{"compound": "monoclinic ZrO2", "space_group": "P21/c", "system": "N on O's site next to Sc on Zr's site, charge +4, at a 3-fold site of O, C1 symmetry, local vibrational mode: the 2nd highest of 2", "method": "r²SCAN", "remark": "its lab check passed, but had no case like this; the structure may be metastable in r2SCAN", "harm. freq. [1/cm]": 877, "harmonic mode frequency ω (72-site supercell, Brillouin zone sampled at one point) [1/cm]": 881, "ν̃_harm (¹⁴N → ¹⁵N at the defect's N) [1/cm]": 859, "ω_harm (¹⁶O→¹⁸O, one O at 1.40 Å from defect N) [1/cm]": 869}
{"compound": "α-cristobalite SiO2(101) slab bearing 4.9 single silanols (≡Si-OH) per square nanometer of surface", "system": "band of the rock of CH3 bonded to C (mixed with the skeletal bend at N bonded to two C and Hf; Hf-N stretch of N bonded to two C and Hf; the 6th highest in wavenumber of 7 such; one mode per cell) at the reacting site after the step O-H* + Hf(NEt2)4 → O-Hf(NEt2)3* + HNEt2, 1.6 nm² supercell", "method": "rev-vdW-DF2", "remark": "such values missed their lab check in r2SCAN+rVV10; the product may have lower forms", "harm. freq. [1/cm]": 546}